Calculated properties

RPBE//rev-vdW-DF2 run on reaction Ru(PhEt)(chd)* → Ru(cyclo[CH2CHCHCHCHCH])(PhEt)* + H* on Ru(0001) precovered with 1.3 PhEt per nm², 1.59 nm² cell, PhEt: ethylbenzene, chd: 1,3-cyclohexadiene (remark: any barrier to entering the layer is left out) finished: transition-state energy referenced to the vapor-phase reactant = 1.69 eV
optB88-vdW//rev-vdW-DF2 run on surface reaction CH3CH2OH_ads → CH3CHOH_ads + H_ads on Mo(110) with 1.8 × 10¹⁴ cm⁻² of preadsorbed CH2CHCHCH2, 1.12 nm² cell (remark: the same calculation in rev-vdW-DF2 missed its lab check on clean surfaces' barriers; any barrier to entering the layer is left out) finished: transition-state energy referenced to the vapor-phase reactant = -0.14 eV
r2SCAN+rVV10//rev-vdW-DF2 run on the reaction Rh(EtCp)(cod)* → Rh(cyclo[C(CHCH3)CHCHCHCH])(cod)* + H* on Rh(111) precovered with 1.3 (EtCp) per nm², 1.57 nm² cell, cod: 1,5-cyclooctadiene (remark: the same calculation in rev-vdW-DF2 missed its lab check on clean surfaces' barriers; any barrier to entering the layer is left out; the slab's lower magnetic state isn't used) finished: transition-state energy referenced to the vapor-phase reactant = -1.30 eV
RPBE//rev-vdW-DF2 run on reaction Cu(acac)2* → Cu(CH3C(O)CHC(CH2)O)(acac)* + H* on Al-terminated θ-CuAl2(001) precovered with 1.6 acac per nm², 1.83 nm² cell, acac: acetylacetonate (remark: the surface itself rearranges; the layer rearranges into a higher form than its reference, and a lower one may exist) finished: transition-state energy referenced to the vapor-phase reactant = 0.67 eV, TS energy shift, covered minus clean surface, gas-referenced = 2.01 eV